Simulation summary

Within PBE+D3(BJ), ordered In₀.₅Ga₀.₅S in R3m (ε_biax = -2% in the (0001) plane) is found to have a hole mass (harmonic mean over directions) of 0.360 m_e, an energy relative to the unstrained cell of 7.069 meV/atom and a mean in-plane stress, positive in tension of -2.375 GPa.
TiSiC2 in P3m1 (P3m1 order with 38% unlike pairs) was studied in GGA-PBEsol, where its hole mass (harmonic mean over directions) equals 0.624 m_e.
Cd₆HgSeTe₆ in Cm was studied in r²SCAN, where its hole mass (harmonic mean over directions) equals 0.174 m_e.
Within GGA-PBEsol, ZnO in P42/mnm (+1% biaxial strain in the (001) plane) is found to have a hole mass (harmonic mean over directions) of 0.362 m_e, an energy relative to the unstrained cell of 0.900 meV/atom and a mean in-plane stress, positive in tension of 1.338 GPa. When unstrained ZnO (wurtzite, P63mc) is measured, the hole mass is 0.59 m_e.